First-principles data

At the r²SCAN+rVV10 level, AlGe2Bi (space group I-42d, No. 122) shows a compression modulus of 55 GPa.